Calculated properties

Hf6SnBi2 in P-62c by DFT-HSE06 (remark: doubtful: it includes the strain energy of another functional's geometry) => energy relative to the P-62m order with 50% unlike pairs 35.23 meV/atom